Compound; Case; Method; Remark; Shift of the top interface's electron barrier from the unmodified interface's [eV]
shorted FeCAP made of (001)-oriented Pca21 Hf0.5Zr0.5O2 and Mo(110) electrodes; 8-cation-plane ordered-alloy film, bcc Mo electrodes strained to the film's in-plane lattice, abrupt monodomain model, P referenced to cubic fluorite, top electrode's interfacial plane replaced by Pt, polarization directed toward the top interface; r2SCAN+rVV10; "not checked against measurements; an electrode reconstructed"; 1.73